First-principles data

| crystal | symmetry | theory | unscreened Drude plasma energy [eV] | minimum unscreened plasma energy over polarizations [eV] | ħω of the lowest plasmon [eV] | −ε′/ε″ (633 nm) | solar absorptance of an opaque sample [%] | visible transmittance T<sub>vis</sub> at a film thickness of 10 nm [%] |
|---|---|---|---|---|---|---|---|---|
| Pd<sub>7</sub>SbTe<sub>2</sub> | I4/mmm | r2SCAN | 4.76 | 3.49 | 15.02 | 0.61 | 38 | 48 |